Q: What does HSE06 give for B on Ga's site next to interstitial Ga in wurtzite GaN (P63mc) (charge 0, spin 1/2, about Cs symmetry, nucleus: Ga with 4 N at 1.97 to 2.01 Å, 2.5 Å from the atom with the most spin)?
A: The CQ(⁶⁹Ga) is 12.0 MHz, the nuclear quadrupole coupling asymmetry η is 0.49, the ∫(ρ↑ − ρ↓) dV over the atom's Voronoi cell is 0.012 electrons, the net s-electron spin within the atom's projector augmented-wave sphere is 0.002 electrons, the integrated p spin density inside the atomic PAW sphere is 0.003 electrons and the d-orbital spin population in the atom's PAW sphere is 0.004 electrons.

Task: estimate the r2SCAN on HSE06 geometries result for a zinc dopant on a gallium site next to a titanium dopant on a gallium site (Zn_Ga–Ti_Ga) in monoclinic Ga2O3 (charge +1, spin 1/2, on the Ga site with 4 O at a mean 1.84 Å and the Ga site with 6 O at a mean 2.00 Å, about C1 symmetry, nucleus: Ga with 4 O at 1.83 to 1.87 Å, 3.29 Å from the atom with the most spin).
Answer: CQ(⁶⁹Ga) 19.0 MHz and ∫(ρ↑ − ρ↓) dV over the atom's Voronoi cell -0.002 electrons